Simulation summary

We ran r2SCAN+SOC on niobium-site molybdenum (3-fold site) in HfNb₂WC₃ in R3m, #160 (1 of 14 replaced) and found that its density of electronic states g(E) within roughly 0.4 eV on either side of the Fermi level is 0.309 states/eV per atom. When a neutral Pt-on-Ag antisite in PtPd2Ag3 in P-3m1 (36-atom cell) is calculated with HSE06 hybrid DFT, the density of electronic states g(E) within roughly 0.4 eV on either side of the Fermi level is 0.473 states/eV per atom.